Computed values

Q: What does r2SCAN+rVV10 give for lead(111) on calcium fluoride (110)?
A: The interfacial separation is 3.00 angstrom.